Compound & Space group & System & Method & Remark & Isotropic hyperfine parameter a for ²⁷Al [MHz] & Axial part b of the aluminum-27 hyperfine interaction (A∥ = A$_{iso}$ + 2b) [MHz] \\
\hline
wurtzite AlN & P63mc & B on Al's site next to Ca on Al's site, charge 0, spin 1/2, about Cs symmetry, nucleus: Al with 4 N at 1.82 to 1.91 Å, 1.91 Å from the atom with the most spin, mean of 2 alike & r2SCAN on HSE06 geometries & the isotropic part lacks core polarization & -26.7 & 0.97 \\